CsInSbTe (P-1, No. 2) | r2SCAN+rVV10 | volume 41.1 Å³ per atom